Formula & Symmetry & Case & Theory & Energy in PBEsol above the lower structure in its try's report [meV per atom] \\
\hline
AgReO$_4$ & P3$_1$21, no. 152 & compare: structure & PBEsol against the same structure & 28 \\
LiBF$_4$ & I4$_1$/amd, no. 141 & compare: structure & PBEsol against the same structure & 38 \\